Computed values

ScRh2Al (Fm-3m) by DFT (r2SCAN) -> mean atoms-in-molecules (AIM) basin volume for Sc 9.2 Å^3, mean atoms-in-molecules (AIM) basin volume for Rh 21.3 Å^3, mean atoms-in-molecules (AIM) basin volume for Al 7.3 Å^3
Ca3P6O6N8 (P-3) by hybrid DFT (HSE06) -> computed VBM–CBM gap 5.77 eV
La5In2Ga (Pbam) by DFT (r2SCAN) -> bandwidth of hyperbolic dispersion 0.00 eV, mean interband ε″ (800–2500 nm) 42
TiVCo (Cmcm) by DFT (r2SCAN) -> product of resistivity and electron mean free path along the least favourable axis 21.8 ×10⁻¹⁶ Ω m², spin polarization of the current -6 %
PbTiO3-type Bi2ZnVO6 by r2SCAN+U -> Néel temperature TN 3.5 K, mean-field estimate of the ordering temperature 5.0 K, θCW -4.8 K, magnon bandwidth 2.8 meV, maximum magnon velocity 1.2 km s⁻¹
Sc3GaAl2 (P4/mmm) by DFT (r2SCAN) -> G-modulus 42.5 GPa, Young modulus 109 GPa, Poisson's ratio (μ) 0.28, calculated density 3.77 g/cm3, K 82.1 GPa, elastic anisotropy (universal index) 6.9
CaCoSn3 (I4mm) by DFT (r2SCAN) -> Ca 3d partial density of states at the Fermi level per eV per Ca atom 0.21, Co 3d partial density of states at the Fermi level per eV per Co atom 0.79, Sn 5s partial density of states at the Fermi level per eV per Sn atom 0.069, Sn 5p partial density of states at the Fermi level per eV per Sn atom 0.28
FrRbTe4 (P4/mmm) by r2SCAN+rVV10 -> cell volume per atom 41.5 Å^3/atom
MgMn5O8 (I-4m2) by r2SCAN+U -> ab-plane effective electron mass 0.98 m_0, effective electron mass in the c direction 5.7 m_0
SmCoSi3 (I4mm) by DFT (r2SCAN) -> imaginary dielectric function ε2 (interband only) at 0.5 eV 39, imaginary dielectric function ε2 (interband only) at 0.75 eV 32, imaginary dielectric function ε2 (interband only) at 1 eV 23, imaginary dielectric function ε2 (interband only) at 1.25 eV 27, imaginary dielectric function ε2 (interband only) at 1.5 eV 35, imaginary dielectric function ε2 (interband only) at 2 eV 26
Eu2I3Br (P3m1) by r2SCAN+rVV10 -> mean atoms-in-molecules (AIM) basin volume for Eu 22.0 Å^3, mean atoms-in-molecules (AIM) basin volume for I 53.0 Å^3, mean atoms-in-molecules (AIM) basin volume for Br 41.7 Å^3
FeIn3Ti2O10 (P2_1) by r2SCAN+U -> net spin moment 0.00 μB per atom